Computed values

alpha-trisilicon tetranitride, Re replacing Si (Re_Si) (site 1 of 2), 1 in 12 | BLYP (remark: doubtful: it includes the strain energy of another functional's geometry) | substitution energy 5.14 eV
IrGe₄ in #15, neutral Ir interstitial (Irᵢ), 30-atom cell | r²SCAN+SOC (remark: doubtful: the cells may differ in a second way, such as a distortion that only some of them made, so their differences needn't come from the stated change) | density of states within about 0.4 eV of the Fermi level 0.221 states/eV per atom
VB3 in C2/m, (001) surface, 16.5 Å film | DFT (PBEsol) | calculated band gap 0.00 eV
SrBa₃(001) in #63, 10.3 Å film | DFT (r2SCAN) | mean distance to the nearest neighbour 4.249 Å | distance between the film's outermost nuclei 7.043 Å | shortest distance between two atoms 4.203 Å
Bi₃Mg₄Cs in #123 | GW (G0W0 from r²SCAN) | calculated widest gap near the Fermi level 1.052 eV | calculated gap between filled and empty levels 1.052 eV
GaAgSTe(010) in #9, 8.4 Å film | DFT (r2SCAN) | electron affinity 3.84 eV
delafossite CuYO₂ in #166, Pb replacing Y (Pb_Y), 1 in 7 | DFT (r2SCAN) | substitution energy 7.48 eV
MoTaZr₂C₄ in #1, neutral Ta-on-Mo antisite (Ta_Mo), 32-atom cell, from the pure elements | r²SCAN+SOC (remark: doubtful: it includes the strain energy of another functional's geometry) | formation energy -1.80 eV
Ga₂In₂S₃Se in #160, neutral In vacancy (V_In) (site 2 of 2), 32-atom cell, from the pure elements | HSE06+D3(BJ) (remark: doubtful: it includes the strain energy of another functional's geometry) | formation energy 3.38 eV
TiZrSe₃Te in #6, neutral Se vacancy (V_Se) (site 3 of 6), 24-atom cell, from the pure elements | r²SCAN+SOC (remark: doubtful: it includes the strain energy of another functional's geometry) | formation energy 3.39 eV
Cd3Se2Te in Cc, (010) surface, 7.6 Å film | mTASK | calculated smallest direct gap 2.646 eV
Ga5PSb4 in Imm2, (100) surface, 6.3 Å film | hybrid DFT (HSE06) | electron affinity 4.49 eV